revPBE+D3(BJ) run on AgCuAl (P3m1), (11-20) surface, 7.0 Å film finished: workfunction = 4.15 eV
PBE0@PBE run on CdSnTe4Tl2 (I-42m) finished: theoretical Eg^dir = 1.664 eV